compound  space group  case  measured  method  remark  result
MoSeTe  P-6m2, No. 187  +2.25% (0001) biaxial strain, out-of-plane dimension fixed  -  GGA-PBEsol  doubtful: the gap is so narrow that the bands may be inverted  effective mass of electrons 0.64 m₀
wolfram (W)  Im-3m, No. 229  -  bulk modulus 323.2 GPa (300 K)  vdW-DF-cx  -  incompressibility 330 GPa
MoTaC2  R-3m, No. 166  -  -  GGA-PBE  -  density of states within about 0.2 eV of the Fermi energy 0.449 states/eV per atom; average Fermi velocity 5.627 10⁵ m/s
MoW2S6  Cm, No. 8  -  -  GFN1-xTB (tight binding)  doubtful  effective mass of electrons 0.76 m₀
CrAgSeTe  R3m, No. 160  -  -  DFT-LDA  -  E_form -0.13 eV atom⁻¹
manganous oxide (MnO)  R-3m, No. 166  -3% isotropic strain within the (0001) plane  -  rigid-ion Morse (force field)  doubtful  strain energy 16.77 meV/atom; average in-plane stress (σxx + σyy)/2 (tensile > 0) -8.577 GPa
LuAgO2  R-3m, No. 166  -  -  PET-MAD-S 1.6+D3(BJ) (machine-learned potential)  -  lowest optical phonon frequency at Γ (imaginary shown as negative) 30.67 cm^-1
Pb3Se2Te  P-3m1  +1.5% biaxial strain in the (0001) plane  -  MACE-MPA-0 (machine-learned potential)  -  volume per atom 32.3 Å3/atom
Cu3Al2YO6  C2/m, No. 12  -  -  GGA-PBEsol  -  effective mass of electrons 0.65 m₀
Rb5Cl3Br2  Immm, No. 71  -  -  PET-OMat-S (machine-learned potential)  -  arithmetic mean of the Voigt and Reuss shear moduli 7.09 GPa; Hill Young's modulus EH 18.03 GPa
α-aluminium  -  -  C44 28.5 GPa (cubic, single crystal, 298 K), Poisson's ratio 0.34 (face-centered cubic), longitudinal speed of sound 6.42 km/s (approximate), transverse speed of sound 3100 m/s (fcc, 293 K), Debye temperature 394 K (moderate-temperature value)  DFT-LDA  -  elastic modulus C44 38.51 GPa; ν_VRH 0.318; longitudinal acoustic velocity (polycrystalline average) 6.795 km s⁻¹; polycrystalline transverse sound velocity 3.508 km s⁻¹; Debye temperature from elastic constants 466.0 K
FeCoPt  C2/m  -  -  GGA-PBEsol  -  E_form -0.04 eV atom⁻¹
Cu2PtAl  P2/m, No. 10  -  -  GGA-PBE  -  density 10.69 g/cm³; mean NN distance 2.607 Å; unit-cell parameter a 4.389 Å; lattice parameter b 2.814 Å; cell parameter along the c axis 4.592 Å; ∠(a, c) of the conventional cell 107.0 °
Ti3WSi4  Pm, No. 6  -  -  rVV10  -  volume per atom 14.8 Å3/atom
CuAu-ordered InGaP2  -  +0.8% isotropic strain within the (001) plane  -  GGA-PBEsol  -  unit-cell parameter a 4.020 Å; cell parameter along the c axis 5.645 Å; density 4.487 g/cm³; mean NN distance 2.424 Å; shortest center-to-vertex distance in the P coordination polyhedron 2.389 Å; longest center-to-vertex distance in the P coordination polyhedron 2.527 Å
Al2NiCo  P4/mmm, No. 123  +1% isotropic strain within the (001) plane  -  EAM (force field)  -  volume per atom 11.7 Å3/atom